Computed values

compound & symmetry & system & method & result \\
\hline
orthorhombic TaNbAsP & Imm2, no. 44 & uniaxial strain ∥ [100]: +3% & DFT-PBEsol & maximum first-shell P–neighbour separation r$_{max}$ 2.563 Å; average lateral strain -0.914 % \\
trigonal Nb$_6$WC$_2$As$_5$ & P3m1, no. 156 & - & PET-OMAD-S (machine-learned potential) & lowest q = 0 optical phonon frequency ν$_{opt}$ (minus sign if imaginary) 53.43 cm^-1 \\